1. BHCl(ads) → BCl(ads) + H(ads) on the Co(0001) surface: rev-vdW-DF2 dTS(B-H), breaking bond 1.77 Å, absolute value of the transition-state imaginary frequency, frozen slab 503 1/cm, net Bader charge on the adsorbate in the activated complex -0.19 e, zero-point energy correction to the forward activation energy -0.07 eV
2. gaseous SnMe3(Me-amd), name: (N,N'-dimethylacetamidinato)trimethyltin: ωB97X-D3(BJ) shortest distance from the central tin atom to a ligand carbon atom 2.124 Å, longest Sn–C distance from the central atom to a ligand 2.149 Å, shortest distance from the central tin atom to a ligand nitrogen atom 2.082 Å, longest Sn–N distance from the central atom to a ligand 2.688 Å, minimum bond angle θ(C–Sn–C) 108 °, maximum bond angle θ(C-Sn-C) 117 °
3. otherwise H-covered GaN(0001), reaction H2(g) + Cl* → H* + HCl(g) (exchange with a surface group; the molecule's H atom bonds to the surface group's Cl atom, and the rest of the molecule stays on the surface) at a surface Ga atom, H on three top atoms in four, a neighbouring Ga bears H, 1.05 nm² cell: RPBE//r²SCAN+rVV10 (remark: not checked against measurements) adsorption energy before reaction (negative if bound) 0.02 eV, E_rxn (separated products vs. separated reactants) 0.85 eV
4. reaction H2O + GeF(OH)2(SiH3) → GeF(OH)3 + SiH4 in aqueous solution, undissociated molecules at 1 mol/L in pure water, no explicit solvent: LC-ωPBE-D3(BJ)/SMD//B3LYP-D4 (remark: checked against only a few measurements) G(products) − G(reactants) at 25 °C -16.9 kJ mol⁻¹